{"compound": "Y4Ge7", "space_group": "P21", "system": "neutral Ge vacancy (site 1 of 4), 44-atom cell, Y-rich", "method": "r2SCAN meta-GGA", "formation enthalpy [eV]": -1.2}
{"compound": "CsP2H3O6", "space_group": "P-1", "system": "neutral oxygen vacancy (site 3 of 6), 24-atom supercell, referenced to the pure elements", "method": "MACE-MPA-0 (machine-learned potential)", "formation enthalpy [eV]": 4.3}